Calculated properties

## Mg$_{3}$H$_{4}$O$_{5}$ [No. 164], under uniaxial strain of +2% in the [1$\bar{1}$00] direction
PBEsol+D3 results
electron effective mass: 0.42 m_0

## Zn$_{4}$MgS$_{3}$Se$_{2}$ [No. 160]
AM05 results
electron effective mass: 0.15 m_0

## Li$_{7}$NaO$_{4}$ [No. 215]
PBE+D3(BJ) results
electron effective mass: 0.61 m_0

## Li$_{4}$TiO$_{4}$ (lithium orthotitanate) [No. 63], uniaxial strain ∥ [001]: +1%, transverse dimensions constant
DFT-LDA results
remark: doubtful: the k-points may have missed a band edge, or a crossing of bands
electron effective mass: 3.84 m_0

## LaMg$_{4}$NaSb$_{4}$ [No. 10]
BLYP+D3 results
electron effective mass: 0.34 m_0

## GaIn$_{4}$P$_{5}$ [No. 119]
DFT-LDA results
electron effective mass: 0.05 m_0

## MgCdSnGeO6 [R3]
DFT-LDA results
electron effective mass: 0.23 m_0

## Ge$_{2}$SSe [No. 129]
DFT (r2SCAN) results
electron effective mass: 0.15 m_0

## MoWS$_{2}$Se$_{2}$ [No. 187]
PBE+D3(BJ) results
electron effective mass: 0.50 m_0

## SnSiGeO$_{6}$ [No. 3]
DFT-LDA results
electron effective mass: 0.50 m_0

## Ba4Zr3SnO12 [P4/mmm], +2% biaxial strain in the (001) plane
DFT (PBEsol) results
electron effective mass: 0.60 m_0

## MgSiAs$_{2}$O$_{8}$ [No. 38]
mBJ results
electron effective mass: 0.51 m_0

## SrZrO$_{3}$ (strontium zirconate) [No. 38]
DFT (PBEsol) results
electron effective mass: 0.57 m_0

## Mg4ZnCdO6 [Pm], -0.5% biaxial strain in the (001) plane
DFT (r2SCAN) results
electron effective mass: 0.32 m_0

## Sr$_{3}$Si$_{2}$P$_{4}$ [No. 15], lattice fixed to that of Sr$_{3}$Si$_{2}$As$_{4}$
PBEsol+D3 results
electron effective mass: 0.41 m_0

## Ba2TiSnO6 [P4/mmm], +4.5% uniaxial strain along [110]
DFT (r2SCAN) results
remark: doubtful
electron effective mass: 0.77 m_0

## Sc$_{2}$Ge$_{2}$Se$_{5}$ [No. 164]
LDA (VWN) results
electron effective mass: 0.22 m_0

## Zn2HfSiO6 [R3]
DFT (PBEsol) results
electron effective mass: 0.36 m_0

## beta-quartz silica, -2% (11$\bar{2}$0) biaxial strain
DFT (PBE) results
electron effective mass: 0.52 m_0
lab value: SiO2 (amorphous): electron mass 0.5 m_e (film, tunnelling effective mass, thermally grown thin oxide, Fowler-Nordheim tunnelling)

## ZrHfPb$_{2}$O$_{6}$ [No. 160], under uniaxial strain of +0.5% in the [11$\bar{2}$0] direction
DFT (PBE) results
remark: doubtful
electron effective mass: 0.34 m_0

## SnSiO4 [I41md]
DFT (PBE) results
electron effective mass: 0.27 m_0

## Ga$_{5}$YN$_{6}$ [No. 12]
rev-vdW-DF2 results
electron effective mass: 0.12 m_0

## cubic perovskite yttrium orthoaluminate
DFT (r2SCAN) results
electron effective mass: 0.48 m_0

## GeSnO$_{4}$ [No. 173]
SCAN results
electron effective mass: 0.44 m_0